DFT results

PET-OMAD-S (machine-learned potential) predicts that the (11$\bar{2}$0) facet of rhombohedral NbTa$_2$TiC$_4$ (space group R3m) (7.9-Å-thick slab) has a surface energy γ of 3.59 J m⁻². PBEsol gives ZrGeSi2N4O2 (space group P1) a CBM effective mass of 1.37 m_0. HSE06+D3(BJ) predicts that the (010) facet of orthorhombic GaIn$_2$AsSb$_2$ (space group Imm2) (13.3-Å-thick slab) has an E$_{vac}$ − E$_{CBM}$ of 4.19 eV. HSE06@PBE gives a sheet of BiSbS3 (space group Cm) (1 layer) a theoretical lowest direct band-gap energy E$_{dir}$ of 1.990 eV. PBE gives the (010) facet of orthorhombic Si$_2$P$_2$O (space group Cmc2$_1$) (12.7-Å-thick slab) an ionization potential (IP) of 5.23 eV. MACE-MPA-0 (machine-learned potential) gives a neutral Si antisite on the Ni site (SiNi) in trigonal NiCo$_2$Si$_6$ (space group P$\bar{3}$m1) (relative to the pure elements, supercell of 36 atoms) an E$_f$ of 2.89 eV. HSE06 predicts that the (110) facet of stishovite (SiO$_2$) (6.0-Å-thick slab) has an E$_{vac}$ − E$_{CBM}$ of 3.64 eV. Experimentally, SiO2 (phase not stated) has an electron affinity of 0.9 eV. PBE gives the (11$\bar{2}$0) facet of trigonal ZnCdSSe (space group P3m1) (8.2-Å-thick slab) a surface energy γ of 0.16 J m⁻². r²SCAN predicts that a Ni substitutional on Cu (NiCu) in cuprite (Cu$_2$O) (1 out of 16) has a net magnetic moment of the simulation cell (spin only) of 1 μB and a largest atomic spin magnetic moment of 0.660 μB. r2SCAN+D3(BJ) gives monoclinic W$_3$NbS$_3$Se$_4$Te (space group Cm) a mean separation ⟨d⟩ between tungsten and its 6 closest neighbors of 2.525 Å and a mean separation ⟨d⟩ between niobium and its 6 closest neighbors of 2.517 Å. PBEsol predicts that a (100) film of MnP (about 10 Å thick, with As for the outermost P) has a WF of 4.71 eV. PBE+D3(BJ) gives a P substitutional on Se (PSe) (next to 2 Re and 1 W) in monoclinic ReW$_3$S$_6$Se$_2$ (space group Cm) (16.7% P-doped) (remark: doubtful) an average DOS within approximately ±0.4 eV of the Fermi level of 0.206 states/eV per atom.